First-principles data

At the DFT (r2SCAN) level, aluminum-site molybdenum in monoclinic Al7 B1 N8 in No. 8 (chemically ordered alloy, 4b site, 4 N neighbors, mean bond length 1.90 Å) (remark: this charge state isn't settled) shows a Bader charge of the Mo atom in charge state 0 of 1.45 e and a Bader charge of the Mo atom in charge state -1 of 1.05 e.

According to LAK on r2SCAN geometries, an O atom (bonded to 2 In and 2 Zn; 3.26 Å from the defect) at an O vacancy holding one H (charge +1; as H on metal; the missing O was bonded to 2 In and 2 Zn; nearest metals In at 2.0 Å, Zn at 2.2 Å, In at 2.3 Å, Zn at 2.6 Å and In at 3.4 Å) in non-crystalline In–Ga–Zn oxide with [In]:[Ga]:[Zn] = 4:2:3 (remark: such values missed their lab check; a learned potential made the glass; the sign means little, as η is near 1) has a ¹⁷O NMR quadrupolar coupling parameter C_Q of -0.81 MHz.

According to r2SCAN+rVV10//rev-vdW-DF2, O2 adsorbed on Si-terminated C49-TiSi2(021) (axes a < c < b) (remark: the same calculation in rev-vdW-DF2 missed its lab check; some starts fell apart, so it may be short-lived) has an energy of adsorption (negative = exothermic) of -2.74 eV and a formation energy (reference species: H$_{2}$O(g), H$_{2}$(g)) of 2.23 eV.

At the transition-state theory on rev-vdW-DF2//r2SCAN+rVV10 level, the reaction O-Hf(NEtMe)3* + MeOH → O-Hf(NEtMe)2(OMe)* + HNEtMe (co-reactant's ligand exchange; following O-H* + Hf(NEtMe)4 → O-Hf(NEtMe)3* + HNEtMe; the grafted Hf is bonded to one O and one OH of the surface) on α-cristobalite SiO$_{2}$(101) with 4.9 Q3 silanols (single Si-OH) per nm² (1.63 nm² slab cell) (remark: r2SCAN+rVV10 missed its lab check on barriers; a barrierless path may exist; the products lie above the transition state) shows a log10 of the rate coefficient in s⁻¹ for crossing the barrier out of the adsorbed state at 100 °C of 11.2, a log10 of the rate coefficient in s⁻¹ for crossing the barrier out of the adsorbed state at 200 °C of 11.5, a log10 of the rate coefficient in s⁻¹ for crossing the barrier out of the adsorbed state at 300 °C of 11.8 and a log10 of the rate coefficient in s⁻¹ for crossing the barrier out of the adsorbed state at 400 °C of 12.0.

According to ωB97M-V//ωB97X-D3(BJ), gaseous TaCl3(NH2)⁻ (anion of: amidotrichlorotantalum) (remark: spin-contaminated) has a spin degeneracy of the electronic ground state of 1.

At the r2SCAN+rVV10 level, an unsupported (110) nanosheet comprising 8 cationic layers of m-HfO$_{2}$ (P21/c) (3 HF(ads) per side per cell, cell area 38 Å²) (remark: not checked against measurements) shows a bond length averaged over surface fluorine atoms attached to 1 cation of 1.98 Å, an average partial charge (Bader) on surface F attached to 1 cation of -0.73 e, an average metal–fluorine bond distance for surface F bonded to 2 cations of 2.14 Å, a ⟨q$_{Bader}$⟩ of surface F_2c of -0.77 e, an average metal–oxygen bond distance for surface O bonded to 3 cations of 2.07 Å and a ⟨q$_{Bader}$⟩ of surface O_3c of -1.29 e.

According to rev-vdW-DF2, a substitutional S impurity at a lattice site 4.0 Å beneath the (110) surface of Rh (remark: this method missed its lab check on pure metals) has a formation energy of substitutional S on the Rh site relative to H$_{2}$S(g) − H$_{2}$(g) and Rh(s) of 0.79 eV and an impurity segregation energy, E(this site) − E(same site type 5.2 Å deep) of -0.03 eV.

According to r2SCAN+rVV10, OH adsorbed on bare θ-TaN(0001), ending in Ta (coverage 1.12 per nm², intact) (remark: the surface is metastable, as it has a lower form; at best metastable, as a reacted form is lower in r2SCAN+rVV10) has a minimum O-Ta distance between adsorbate O and surface Ta of 2.16 Å and a largest-magnitude change in O-H bond length on adsorption (signed) of -0.009 Å.

At the ωB97M-V/SMD//B3LYP-D4 level, the first transition state in the aqueous oxidation of the Si-H bond of SiF3-H by peracetic acid (3 further explicit waters, etchant at 1 mol/L, multistep oxidation; at this point: Si-O forms and H transfer) shows a bond order (Wiberg) of the Si–H linkage to the departing fragment of 0.85, an IAO net charge q(Si) of the central atom of 1.82 e, an IAO charge q(H) of the leaving atom of -0.20 e and a Wiberg bond index (WBI) for the incipient Si–O bond of 0.23.

According to PBEsol on r2SCAN+rVV10 geometries, anatase-type TiO$_{2}$ with Ti-site co-doping by 1 Ba and 2 Ta per 8 formula units (space group P2, fully optimized lattice, most stable atomic arrangement found, axes referred to ideal anatase with a ≤ b) (remark: this method missed its lab check) has an ε$_{∞}$ along a of 5.45, an optical dielectric constant along the b axis of 5.45 and an optical dielectric constant along the c axis of 5.03.

According to rev-vdW-DF2, solid Ti(C13H14Si)(NMe2)2 (C13H14Si has SMILES c1c[cH-]c([Si]2(c3cc[cH-]c3)CCC2)c1) (molecular solid in P$\bar{1}$, primitive cell of 2 formula units, assumed to pack like the corresponding zirconium compound) (remark: this method missed its lab check on differences between like compounds; this functional's sublimation energies depend on the pseudopotentials) has a sublimation energy excluding zero-point and thermal contributions of 128.4 kJ/mol, a sublimation enthalpy at 298 K from the static energy with a −2RT correction of 123.5 kJ/mol, a ΔE (crystal → unrelaxed gas-phase molecules) of 132.0 kJ/mol and an energy of the gas-phase optimised molecule relative to the isolated molecule in its crystal conformation of -3.5 kJ/mol.

At the DFT (r2SCAN) level, the Σ77 (645)[11-2] symmetric tilt grain boundary in CsCl-type IrAl (remark: not checked against measurements) shows a grain boundary energy (γ$_{gb}$) of 1.72 J/m2 and a ΔV/A of 0.47 Å.